Computed values

| crystal | symmetry | theory | result | measured |
|---|---|---|---|---|
| Sr₃Co₂O₅Cl₂ | Ccce | r2SCAN+U+rVV10 | largest atomic moment 2.79 μB; magnetisation 0.00 T | - |
| NaHF₂ | P6₃/mmc | optB86b-vdW | net moment 0.00 μB per atom | - |
| RbAgH₂ | I4̄2d | AFQMC on cohesion (with the RPA's size correction) | cohesive energy by AFQMC 2.16 eV per atom; share of the cohesive energy that comes from correlation 44 % | - |
| BiBr₃ | P6₃/m | r2SCAN+D4 | energy of formation -0.77 eV per atom | BiBr3 (P21/c): formation enthalpy -276.1 kJ/mol, or -0.7154 eV/atom (298 K) |